{"formula": "alpha-Al2O3", "sg": "#167", "case": "Te_O, net spin moment: 1 μB for charge +5, 0 μB for charge +4, metastable defect configuration for charge +4", "xc": "HISS", "remark": "it has rearranged away from the named sites; an unsure charge correction; this method missed its lab check", "transition level ε(5+/4+) measured from the VBM [eV]": 2.47, "transition level ε(5+/4+) measured down from the CBM [eV]": 6.98}
{"formula": "amorphous multicomponent oxide with In, Ga and Zn cations in a mole ratio of 2:1:1", "case": "O atom (bonded to 2 In and 2 Zn; 3.15 Å from the defect) at an O vacancy (charge 0; the missing O was bonded to 1 In and 2 Ga; nearest metals Ga at 1.1 Å, Ga at 1.7 Å, In at 2.6 Å, In at 3.0 Å and Zn at 3.3 Å)", "xc": "r2SCAN meta-GGA", "remark": "not checked against measurements; a learned potential made the glass; with the core hole its sign may differ", "O 1s XPS binding energy shift (initial-state approximation) referenced to the mean of all O sites in the defect-free film [eV]": 0.64, "O 1s binding energy shift in the initial-state approximation, relative to the same atom without the defect [eV]": -0.03}
{"formula": "amorphous In-Ga-Zn oxide (In:Ga:Zn = 1:4:1)", "case": "O atom (neighbours Zn at 1.88 Å (which has 4 O), Ga at 1.88 Å (4 O), Ga at 1.90 Å (5 O); 2.03 Å from the defect) at an O vacancy (charge +2; the missing O was bonded to 1 In, 2 Ga and 1 Zn; nearest metals Ga at 1.9 Å, Zn at 2.2 Å, In at 2.3 Å, Ga at 2.4 Å and Ga at 3.5 Å)", "xc": "LAK on r2SCAN geometries", "remark": "such values missed their lab check; a learned potential made the glass; includes a lasting rearrangement of the glass", "¹⁷O QCC (C_Q) [MHz]": 5.94, "asymmetry ηQ of the quadrupole coupling tensor": 0.43}
{"formula": "InGaAs2", "case": "primary knock-on arsenic atom, CuAu-type ordered zinc blende, 2 Ga + 2 In nearest neighbours, 144-atom supercell, 0 K, PKA ≈3° from [-1-1-1] and 2° from the nearest bond, impact parameter 0.1 Å to the In atom 2.6 Å ahead along the path", "xc": "r2SCAN molecular dynamics", "peak kinetic energy of the most energetic secondary recoil for a primary recoil of 6.91 eV [eV]": 4.3, "peak kinetic energy of the most energetic secondary recoil for a primary recoil of 8.29 eV [eV]": 5.4, "peak kinetic energy of the most energetic secondary recoil for a primary recoil of 9.95 eV [eV]": 6.7, "peak kinetic energy of the most energetic secondary recoil for a primary recoil of 10.9 eV [eV]": 7.4, "peak kinetic energy of the most energetic secondary recoil for a primary recoil of 11.9 eV [eV]": 8.2}
{"formula": "Mo(100) with one Mo atom 1.4 Å below the surface replaced by Hf", "xc": "rev-vdW-DF2", "remark": "this method missed its lab check on pure metals; run without spin, though it may be magnetic", "substitution energy of Hf for Mo relative to bulk Hf and bulk Mo [eV]": -0.17, "E_seg (vs. equivalent site 4.6 Å deep, negative when this site is preferred) [eV]": -0.09}
{"formula": "transition state of the gas-phase protolysis Cu(dmap)2 + CH3OH → Cu(CH3O)(dmap) + Hdmap", "case": "doublet path; Hdmap: 1-dimethylamino-2-propanol, dmap: 1-dimethylamino-2-propoxide", "xc": "ωB97X-D3(BJ)", "interatomic distance R(Cu-N) of the cleaving bond [Å]": 2.05, "Mayer bond order of the scissile copper–nitrogen bond": 0.77, "interatomic distance R(H-O) of the cleaving bond [Å]": 1.34, "Mayer bond order of the scissile hydrogen–oxygen bond": 0.35, "forming Cu–O bond length [Å]": 2.15, "Mayer bond order of the forming Cu-O bond": 0.37}
{"formula": "an extra Sn atom in amorphous Si4O5N2", "case": "charge +1, mean over cells' lowest sites", "xc": "r2SCAN meta-GGA", "remark": "this method missed its lab check; a learned potential made the glass; charge or spin leaves the guest in some cells", "distance between Sn and the closest atom [Å]": 2.25}
{"formula": "OH-terminated α-cristobalite SiO2(101) with 4.9 OH nm⁻² as single silanols", "case": "reaction O-H* + InEt3 → O-InEt2* + C2H6 (first ligand exchange), cell area 1.63 nm²", "xc": "HSE06-D3(BJ)//r2SCAN+rVV10", "slab LUMO energy relative to vacuum after the reaction step (any gaseous product removed) [eV]": -1.20}
{"formula": "F at the coincidence interface of Ru(0001) with TiN(001)", "case": "one solute atom per 1.01 nm², matched at 16:11 surface cells, rotated by 4.3°, TiN strained by 3.1% and -0.2%", "xc": "r2SCAN meta-GGA", "remark": "this method missed its lab check; an idealized interface, with no sites tried inside the TiN", "effect of solute on work of separation, per solute atom, Rice-Wang (positive = cohesion-enhancing, negative = embrittling), TiN-side fracture surface carrying the solute [eV]": -2.69, "ΔW_sep/A, solute on the TiN fracture surface [J/m²]": -0.43}
{"formula": "monoclinic HfO2", "case": "Sc_Hf-Nb_Hf complex, charge -1, spin 1/2, about C1 symmetry, nucleus: O with 1 Nb at 1.96 Å, 1 Hf at 2.10 Å and 1 Sc at 2.10 Å, 1.96 Å from the atom with the most spin", "xc": "HSE06 hybrid DFT", "smallest-magnitude principal value of the ¹⁷O hyperfine tensor [MHz]": -5.30, "oxygen-17 hyperfine interaction tensor eigenvalue with the middle absolute value [MHz]": 6.48, "principal component of A(¹⁷O) with the largest absolute value [MHz]": 11.0, "core spin-polarisation contribution to A_iso(¹⁷O) [MHz]": 0.46}
{"formula": "the reaction CCHCC* → CHC* + C2* on Ir(100)", "xc": "rev-vdW-DF2", "remark": "this method missed its lab check", "activation energy (Ea) relative to the adsorbed reactant state [eV]": 1.47}
{"formula": "inward diffusion of N at the Si/Ti-terminated C54-TiSi2(131) surface", "case": "axes a < b < c, the most weakly bound atom of an adsorbed layer of 5.4 N atoms/nm² (4 per cell), with the others left on the surface, from its most stable site up to 2.15 Å deep to that 2.15 to 4.3 Å deep", "xc": "BEEF-vdW on rescaled rev-vdW-DF2 geometries", "remark": "not checked against measurements; metastable, as a structure with a displaced host atom lies lower", "overall activation energy (no ZPE) [eV]": 2.04}